Simulation summary

CClBrI⁻ formation by electron attachment to gas-phase CClBrI2 with loss of a neutral iodine atom by PBE0-D3(BJ)//ωB97X-D3(BJ) (remark: not checked against measurements) → 0 K thermochemical threshold energy -0.60 eV
Σ41 (338)[1-10] symmetric tilt grain boundary in bcc Nb by r2SCAN (remark: this method missed its lab check) → grain boundary energy 0.932 J m-2, ΔV/A 0.19 angstrom
gaseous InMe3(C2H4), name: (ethylene)trimethylindium by ωB97M-V//ωB97X-D3(BJ) → positive-ion energy change on relaxing from the neutral's geometry -1.05 eV
O-vacancy defect in an a-In-Zn-O film composition of In:Zn = 2:1 (atomic), mean over samples by r2SCAN (remark: a learned potential made the glass; not checked against measurements; the RPA puts such levels lower in energy; some of its traps are shallow in r2SCAN, and may ionise in a larger cell) → depth of the thermodynamic transition level ε(+2/0) below the CBM, using the most stable site for each charge -0.67 eV
rutile (titanium dioxide), missing oxygen atom (VO), charge 0, spin 1, about C1 symmetry, nucleus: O with 3 Ti at 1.88 to 2.03 Å, 2.03 Å from the atom with the most spin by PBEsol on HSE06 geometries → isotropic ¹⁷O hyperfine constant A_iso 1.83 MHz, ¹⁷O axial hyperfine parameter b with A∥ = a + 2b -0.87 MHz, spin density integrated over the atom's Voronoi cell 0.010 electrons
amorphous WO3 (a proxy for native W oxide) versus amorphous SiO2 at OH surface densities of 4.1 and 4.1 nm⁻² respectively, initial uptake of dicarbonyl(cyclopentadienyl)(ethyl)ruthenium with no inhibitor, precursor at 10 Pa by transition-state theory on optB88-vdW//r2SCAN+rVV10 (no better than guessing on published processes) (remark: r2SCAN+rVV10 missed its lab check on sticking probabilities; first steps on ideal surfaces, not a film's selectivity; one patch of a glass that a learned potential made; the slab has a lower form; this approach missed its lab check on selectivity; uptake on SiO2 is rough; uptake on oxidised W may be too low) → log10(rate on oxidised W / rate on SiO2) at 150 °C 0.5, log10(rate on oxidised W / rate on SiO2) at 250 °C 0.5, log10(rate on oxidised W / rate on SiO2) at 350 °C 0.4
Ni_5 cluster on the clean ZrN(100) surface, lowest form found, unreacted with the surface by RPBE (remark: the same calculation in r2SCAN+rVV10 missed its lab check) → binding energy per atom relative to isolated adatoms (positive = bound) 0.67 eV, energy cost of splitting off one atom as an isolated adatom 1.07 eV, formation energy per atom with respect to bulk metal 0.72 eV, cluster binding energy per atom with respect to atoms in vacuum (> 0 if bound) 3.42 eV, dissociation energy into adsorbed 3-atom and 2-atom clusters 1.29 eV
amorphous indium zinc oxide with an atomic In:Zn ratio of 1:5, Zn atom (bonded to 4 O; 3.21 Å from the defect) at an O vacancy (charge +2; the missing O was bonded to 4 Zn; nearest metals Zn at 1.7 Å, Zn at 2.1 Å, Zn at 2.9 Å, Zn at 2.9 Å and Zn at 3.0 Å) by r2SCAN (remark: not checked against measurements; a learned potential made the glass; without the cell's charged background, about 0.2 eV higher per unit of positive charge; with the core hole its sign may differ) → Zn 1s XPS binding energy shift (initial-state approximation) referenced to the mean of all Zn sites in the defect-free film 0.19 eV, initial-state Zn 1s core-level binding energy shift relative to the same atom in the defect-free structure 0.17 eV
the reaction Al(CH3)2Cl2* → Al(CH3)Cl2* + CH3* on Al/Co-terminated CoAl(110) by harmonic transition-state theory on RPBE//rev-vdW-DF2 (remark: a bond is so stretched that an adsorbate may be little more than its pieces; a pose with a barely broken bond is lower; the barrier may be too low, as DFT didn't follow the whole path; no saddle, as the path falls straight to the products) → log10 of the forward rate constant in s⁻¹ at 200 °C 8.8, log10 of the forward rate constant in s⁻¹ at 300 °C 9.2, log10 of the forward rate constant in s⁻¹ at 400 °C 9.5
CH2COH/Ni(111) adsorption system by RPBE//rev-vdW-DF2 (remark: the same calculation in rev-vdW-DF2 missed its lab check) → formation energy E_f with respect to gaseous CH4, H2O and H2 3.46 eV
the reaction IrO(EtCp)* → Ir(EtCp)* + O* on Ir(211) by harmonic transition-state theory on r2SCAN+rVV10//rev-vdW-DF2 (remark: the same calculation in rev-vdW-DF2 missed its lab check on barriers) → log10 of the forward rate constant in s⁻¹ at 200 °C 8.8, log10 of the forward rate constant in s⁻¹ at 300 °C 9.5, log10 of the forward rate constant in s⁻¹ at 400 °C 10.0, log10 of the reverse rate coefficient in s⁻¹ per surface site at 300 °C, for unit coverages of the reacting species 0.8
zinc-blende CdS [F-43m], As on S's site by HSE06 (remark: not checked against measurements) → transition level (3+/+) above E_v 0.42 eV, transition level (3+/+) below E_c 1.69 eV, donor level (+/0) above E_v 0.59 eV, donor level (+/0) below E_c 1.52 eV, acceptor level (0/-) above E_v 1.01 eV, acceptor level (0/-) below E_c 1.10 eV [experimental value: CdS (P63mc): defect level above the valence band = 1000 meV (for As, acceptor, anion site), defect level above the valence band = 750 meV, or 0.75 eV (for As, acceptor)]
gas-phase reaction SiF3(NHMe) → SiF3 + NHMe by a collision-limit estimate on ωB97M(2)//PBE0-D3(BJ) (remark: not checked against measurements) → log10 of an upper bound on the high-pressure rate constant in s⁻¹ at 200 °C -33.2, log10 of an upper bound on the high-pressure rate constant in s⁻¹ at 300 °C -24.1, log10 of an upper bound on the high-pressure rate constant in s⁻¹ at 400 °C -17.7
substitutionally doped 2H-WS2 (P63/mmc, V on W, site fraction 12.5%, N_V = 2.3×10²¹ cm⁻³), bulk layered crystal, periodic array of neutral dopants, at the undoped r2SCAN+rVV10 lattice, no spin-orbit coupling by TASK on r2SCAN+rVV10 geometries (remark: not checked against measurements) → mean energy of the majority-spin V d level in the conduction band (above the valence band edge) 1.81 eV, bottom of the majority-spin V d level in the conduction band (above the valence band edge) 1.07 eV, top of the majority-spin V d level in the conduction band (above the valence band edge) 2.81 eV, filling of the majority-spin V d level in the conduction band 0.0 %, share on V of the majority-spin V d level in the conduction band 48 %
clean (0001) surface of ruthenium, trichloro(cyclopentadienyl)hafnium adsorbed on a full inhibitor layer of acetylacetone (enol) (bound by Hacac → C5H7O2* + ½ H2; 2.5 per nm²), 1.57 nm² cell, gas at 10 Pa by transition-state theory on optB88-vdW//r2SCAN+rVV10 (remark: not checked against measurements; with estimated vibrations) → log10 of the fractional coverage of physisorbed or chemisorbed intact molecules in equilibrium with the gas at 250 °C, not counting reactions -6.5
hydroxylated (-111) surface of monoclinic HfO2 with 2.3 terminal OH/nm², 2.3 bridging OH/nm² and 2.3 H2O/nm², band of the wag of OH2 bonded to Hf (mixed with the rock of OH2 bonded to Hf; the higher in wavenumber of 2 such; 3 modes per cell), 1.3 nm² cell by PBEsol (remark: not checked against measurements) → infrared intensity per cell for polarization perpendicular to the surface 170 km/mol